Computed values

A C atom (in CH3Al; bonded to 3 H and Al) of the adsorbed product of the step AlMe2* → AlMe* + Me* (earlier: AlMe3 monomer dissociates at its bond to Me) on clean Ta(110) (at a coverage of 0.81/nm²) was studied in RPBE ΔSCF on r2SCAN+rVV10 geometries (remark: not checked against measurements; the product may have lower forms; a charge-transfer final state, so the main line may lie higher), where its ΔBE(C 1s) vs. C bonded to 3 H and Al in AlMe3(g) (adsorbate-free surface work function added) equals -1.25 eV.

A C atom (in C5H7O2; bonded to 3 H and C; one of 2 alike) of the adsorbed product of the step Cu(acac)2 → Cu(acac)* + acac* on clean Ir(111) (at a coverage of 0.98/nm²) was studied in PBEsol ΔSCF on r2SCAN+rVV10 geometries (remark: not checked against measurements; the product may have lower forms), where its shift in C 1s core ionisation energy (binding energy plus adsorbate-free surface work function) relative to carbon attached to 4 H in CH4 gas equals -0.46 eV.